Crystal & Symmetry & Case & Method & Remark & Calculated direct gap E$_g$,dir [eV] & experiment \\
\hline
ordered AlP$_{0.5}$Sb$_{0.5}$(11$\bar{2}$0) slab & R3m, rhombohedral & slab thickness = 8.2 Å & HSE06 & - & 1.771 & - \\
CsK2Sb & Fm-3m & (110) surface, 12.1 Å film & SCAN+rVV10 & - & 0.698 & CsK2Sb (cubic, AlCu2Mn type, Fm-3m): band gap = 1.0 eV (p-type) \\
KInGe2O6 & C2/c & - & PBEsol & - & 2.593 & - \\
RbKSb2S4 & C2 & (100)-oriented surface, thickness t = 19.0 Å & HSE06 & - & 2.443 & - \\
Sr$_2$AsCl(11$\bar{2}$0) slab & R$\bar{3}$m, rhombohedral & slab thickness = 11.1 Å & HISS & - & 1.498 & - \\
magnesium sulphate (MgSO$_4$) & I4$_1$/amd, tetragonal & (100) surface plane, slab thickness = 9.9 Å & HSE06 & - & 7.455 & - \\
lithium hexafluorophosphate (LiPF$_6$) & Fm$\bar{3}$m, cubic & (001) surface plane, slab thickness = 14.6 Å & HISS & - & 11.38 & - \\
CaMgSb$_2$ & - & (100)-oriented slab, film thickness ca. 9 Å, Miller indices {100} in the underlying tetragonal lattice, Cd substitution at the outermost Mg positions & optPBE-vdW & doubtful: the gap is so narrow that the bands may be crossed or inverted & 0.209 & - \\
In$_3$AsS$_3$(010) slab & Cm, monoclinic & slab thickness = 6.1 Å & HSE06 & - & 2.101 & - \\
rhombohedral sodium azide & - & - & HSE12s & - & 6.030 & - \\
Pb$_2$CdTe$_3$ & P$\bar{3}$m1, trigonal & - & HSE06 & - & 1.242 & - \\
MoSTe & Imm2 & - & rev-vdW-DF2 & - & 1.081 & - \\